We ran r2SCAN+rVV10 on a gain peak (mostly the umbrella of CH3 bonded to C; the lower in wavenumber of 2 such) in the infrared difference spectrum (after less before, reacting groups only, field normal to the surface, 20 cm-1 line width) of the step O-HfCl3* + tBuOH → O-HfCl2(OtBu)* + HCl (earlier: HfCl4 binds at O-H and loses Cl as HCl) on (101) surface of α-cristobalite SiO2 with 4.9 Q³ silanols/nm² (1.6 nm² cell) (remark: not checked against measurements; the product may have lower forms) and found that its height-matched single-line IR intensity gained per simulation cell is 11 km/mol.